Computed values

formula  space group  case  method  remark  result
Zr3TiS8  R-3m  sheet, 3 layers  rev-vdW-DF2  -  ionization energy 6.42 eV
PtSnZr₂Se₈  P3m1  neutral Se-site vacancy (site 1 of 8), supercell size: 36 atoms, reference: pure elements  rVV10  -  defect formation enthalpy ΔHf 2.98 eV
AlB2-type NbB₂  -  Br-for-B substitution, 25% Br doping  HSE12s  -  average DOS within approximately ±0.4 eV of the Fermi level 0.399 states/eV per atom
ilmenite NiTiO3  R-3  Si substituting for Ti, 1 in 8  DFT (r2SCAN)  not the ground state  unit-cell edge length a 4.993 Å; c-axis lattice parameter 13.67 Å; ⟨dNN⟩ (dopant site, 6-fold coordination) 1.829 Å; change in cell volume per atom -1.629 %